DFT results

## YAgAl₄Ge₂ (R3̄m)
r2SCAN meta-GGA results
absorption of a small sphere in water (400 to 700 nm): 10 μm²/μm³
absorption of a small sphere in water (700 to 1350 nm): 5.4 μm²/μm³